Computed values

Calculations on La3BaTe4 [Cmmm, No. 65] with r2SCAN+rVV10 yield a minimum La–Te interatomic distance of 3.21 Å and a minimum Ba–Te interatomic distance of 3.36 Å.
Calculations on Pt8NiMo2 [C2/m, No. 12] with r²SCAN yield a net magnetic moment μ of 0.1 μB/atom.